When an In atom (bonded to 5 O; 3.81 Å from the defect) at interstitial H (charge -1; as H on metal; nearest metals In at 2.0 Å, In at 2.0 Å, Zn at 2.4 Å, Zn at 2.9 Å and In at 3.1 Å) in amorphous InGaZnO4 of low density (5.53 g/cm³) is calculated with HSE06 on r2SCAN geometries (remark: such values missed their lab check, which had only other elements; a learned potential made the glass; usually not the lowest form at this charge), the ¹¹⁵In NMR quadrupolar coupling parameter C_Q is 204 MHz.